Simulation summary

compound  symmetry  system  functional  remark  result
CoMn  P-3m1, No. 164  (10-10) surface, 4.2 Å thick film  r²SCAN  doubtful  γ_surf 1.31 J m⁻²
ZrTi6Ge4  R-3m  -  PET-OMat-S (machine-learned potential)  without LO-TO splitting  ω_max(Γ) 318 cm⁻¹
CaFeGe2Ir  I-4m2, No. 119  (100) surface, 8.1 Å thick film  PET-OMat-S (machine-learned potential)  -  γ_surf 1.30 J m⁻²
BrCdCl2Cs  P4/mmm, No. 123  -  r²SCAN  -  computed widest DOS gap near the Fermi level E_F 2.007 eV; computed ε(lowest unoccupied) − ε(highest occupied) 2.007 eV